DFT results

When AgCuS4SnZn (#4) is calculated with PBEsol+D3 (remark: doubtful: it includes the strain energy of another functional's geometry), the mixing energy relative to Cu2ZnSnS4 and Ag2ZnSnS4 in the Pmc21 structure is -7.972 meV/atom.

We ran revM06 on Ag3CuS8Sn2Zn2 (#1) (remark: doubtful: it includes the strain energy of another functional's geometry) and found that its mixing energy relative to Cu2ZnSnS4 and Ag2ZnSnS4 in the Pmc21 structure is 6.155 meV/atom.

When AgCu3S8Sn2Zn2 (#1) is calculated with PBEsol+D3 (remark: doubtful: it includes the strain energy of another functional's geometry), the mixing energy relative to Cu2ZnSnS4 and Ag2ZnSnS4 in the Pmc21 structure is -1.347 meV/atom.